Calculated properties

atomic O adsorbed on Ru(0001) precovered with 1.9 chd per nm², 1.59 nm² cell, chd: 1,3-cyclohexadiene; rev-vdW-DF2; shortest bond from adsorbate O to surface Ru: 2.00 Å